At the r²SCAN+rVV10 level, ZnEt2 adsorbed on bare rutile SnO2(110) (0.78 intact molecules per nm²) (remark: the gap nearly closes, so it's sensitive to the cell and method; at best metastable, as a reacted form is lower in r2SCAN+rVV10) shows a shortest bond from adsorbate Zn to surface O of 2.02 Å, a largest change in Zn-C bond length on adsorption of 0.174 Å, a largest change in C-C bond length on adsorption of -0.040 Å and a largest change in C-H bond length on adsorption of 0.015 Å.